DFT results

CeNi(BO3)2 in R-3
functional: r²SCAN+U (on a learned potential's structures, which DFT didn't relax again where its forces were small, with any size correction from that potential's own relaxations)
copper interstitial migration energy along the most favorable pathway: 0.574 eV